DFT results

DFT (r2SCAN) gives triclinic CuScW$_{2}$O$_{8}$ (copper scandium tungsten oxide) (P-1) a convex hull distance ΔE$_{hull}$ of 28 meV per atom, a cohesion energy of 6.28 eV per atom, a theoretical density of 7.02 g/cm^3 and a formation energy with SOC of -2.392 eV per atom.
DFT (r2SCAN) gives rhombohedral SrSc$_{2}$Pd$_{9}$ intermetallic (R-3m) a size of the Sc NMR quadrupolar coupling C$_{Q}$ of 3.33 MHz and a position of the highest-frequency peak in the scandium NQR spectrum of 0.713 MHz.